DFT results

Calculations on the AuAg2Sn4(001) surface in C2/m (5.5 Å thick layer) with DFT-r2SCAN yield a surface energy of 0.5 J/m².
Calculations on a Te_Se center (site 4 of 4) in Mo2RuSe4 in P-1 (site fraction 1/16) with DFT-HSE06 yield a lattice constant a of 6.738 Å, a lattice constant b of 6.688 Å, a lattice constant c of 6.820 Å, a mean distance from the doped site to its 4 nearest neighbours of 2.725 Å and a change in volume per atom of 1.482 %.
Calculations on the TiGeO4(001) surface in P21/c (4.9 Å thick layer) with AM05 yield an electron affinity of 4.5 eV.
Calculations on Cd3ZnHgSeTe4 in Pm with AK13 yield a hole mass (harmonic mean over directions) of 0.308 m_e.
With DFT-r2SCAN, we obtain for Nb4SnC2P in P-6m2 a lattice constant a of 3.282 Å, a lattice constant c of 12.69 Å, a density of 7.648 g/cm³, a mean distance to the nearest neighbour of 2.350 Å and a shortest distance between two atoms of 2.188 Å.
With HSEsol, we obtain for the La2ZnCrO6(11-20) surface in R-3 (8.3 Å thick layer) an ionization energy of 6.4 eV.
With r2SCAN+rVV10, we obtain for the HfNiAuAl(10-10) surface in P-3m1 (7.3 Å thick layer) a density of states within about 0.2 eV of the Fermi level of 0.625 states/eV per atom.
With BEEF-vdW, we obtain for a (0001) slab of RuIr2Co2 (approximately 10 Å thick, indexed in the ordered unit cell, with Rh on the outermost Ir sites) a density of states within about 0.2 eV of the Fermi level of 1.425 states/eV per atom, a spin polarisation near the Fermi level of -31.43 % and a largest spin moment on one atom of 1.741 μB.
With DFT-r2SCAN, we obtain for a Mn_Re center in ReAgF6 in R-3 (site fraction 1/4) a density of states within about 0.4 eV of the Fermi level of 0.320 states/eV per atom, a spin polarisation near the Fermi level of 90.10 %, a net spin moment of the cell of 8 μB and a largest spin moment on one atom of 2.625 μB.
Calculations on the Y3Pd2Sn3(10-10) surface in P-62m (6.5 Å thick layer) with r2SCAN+SOC (remark: doubtful) yield a density of states within about 0.2 eV of the Fermi level of 0.708 states/eV per atom.
Calculations on the (010) surface of Rb2HOBr in P21/m (6.6 Å film) with DFT (LDA) yield an ionization energy of 4.6 eV.
With DFT-r2SCAN, we obtain for the V2Pd3(110) surface in I4/mmm (5.7 Å thick layer) a calculated band gap of 0.0 eV.